First-principles data

Q: What does r²SCAN give for Hf6ON (R-3, no. 148)?
A: The electrons per atom (filled shells, Hf 5d) is 2.8, the band centre from the Fermi level (filled shells, Hf 5d) is -1.86 eV, the electrons per atom (filled shells, O 2p) is 4.8, the band centre from the Fermi level (filled shells, O 2p) is -7.35 eV, the electrons per atom (filled shells, N 2p) is 4.1 and the band centre from the Fermi level (filled shells, N 2p) is -5.22 eV.

Task: estimate the r²SCAN result for Sc3HfFe8 (R3m, no. 160).
Answer: energy of formation -0.20 eV/atom

Task: estimate the r²SCAN result for LiSr2Pt4Ge3 (P-4m2, no. 115).
Answer: width of hyperbolic range 0.00 eV and mean interband ε2 from 800 to 2500 nm 32

Task: estimate the r²SCAN result for LaSc2MgPd4 (R-3m, no. 166).
Answer: permittivity at 633 nm (ε1) -7.4 and permittivity at 633 nm (ε2) 7.8

Task: estimate the r2SCAN+rVV10 shifted to the HSE06 gap result for C22H24CuN4O4 (P-1, no. 2).
Answer: refractive index at 589 nm (at 40° from b) 1.56, refractive index at 589 nm (at 24° from a) 1.76 and refractive index at 589 nm (at 31° from c) 1.87

Q: What does r²SCAN give for strontium sulphite (SrSO3) (Pnma, no. 62)?
A: The elastic constant (C44) is 41.4 GPa, the elastic constant (C55) is 30.7 GPa and the elastic constant (C66) is 24.4 GPa.

Q: What does r2SCAN+rVV10 give for C3H4AgN3 (Pna21, no. 33)?
A: The hole mass (along a) is 2.4 m_e, the hole mass (along b) is 5.4 m_e and the hole mass (along c) is 32 m_e.

Q: What does r²SCAN give for NaCeVO5 (C2/c, no. 15)?
A: The mean Bader charge (Na) is 0.91 e, the mean Bader charge (Ce) is 2.43 e, the mean Bader charge (V) is 2.26 e and the mean Bader charge (O) is -1.12 e.